At the GGA-PBE level, HfZrB4 (Immm) shows a crystallographic density Dx of 8.563 g cm⁻³, an average distance from each atom to its closest neighbor of 2.059 angstrom, an a of 3.157 angstrom, a b of 5.469 angstrom, a unit cell dimension c of 7.030 angstrom and an average distance between Hf and its 12 nearest neighbours of 2.532 angstrom.

According to GGA-PBEsol, Pd(Au) in Au (1 out of 27) (remark: doubtful) has an energy of substitution of -0.5 eV.

According to GGA-PBE, Si substituting for Sb in hexagonal Ge2Sb2Te5 (P-3m1) (1 in 8) (remark: doubtful: it includes the strain energy of another functional's geometry) has an energy of substitution of 0.6 eV.

At the GGA-PBEsol level, monoclinic ordered In0.5Ga0.25Al0.25Sb0.25As0.75 (Cm) shows an E_mix (ref. In2GaAlSb4 and In2GaAlAs4, both Cm) of 30.63 meV per atom.